{"compound": "ordered GeS0.25Se0.25Te0.5", "space_group": "Pm, monoclinic", "system": "under biaxial strain of -2% in the (001) plane", "method": "DFT-LDA", "theoretical bandgap [eV]": 0.16}
{"compound": "YScTa2O8", "space_group": "C2", "system": "+2.25% shear strain between [100] and [010]", "method": "DFT-LDA", "nearest-neighbor distance averaged over all atoms [angstrom]": 1.947, "shortest O–neighbor distance in the first coordination shell [angstrom]": 1.864, "largest O–ligand distance in the first coordination shell [angstrom]": 1.956}